Calculated properties

Task: estimate the r2SCAN+D4 result for AlAsO3 in P-31c.
Answer: volume per atom 12 Å³ per atom

Task: estimate the r2SCAN+U result for cobalt difluoride in I-42d, tetragonal.
Answer: formation energy per atom -2.1 eV atom⁻¹
When CoF2 (P42/mnm) is measured, the formation enthalpy is -2.3 eV/atom (single crystal, 298 K).

Q: What does HSE06 hybrid DFT give for Sr2CuO2F2 in I4/mmm?
A: The computed VBM–CBM gap is 2.2 eV.

Task: estimate the r2SCAN+rVV10 result for LuBiSe3 in Pnma, orthorhombic.
Answer: formation energy per atom -1.2 eV atom⁻¹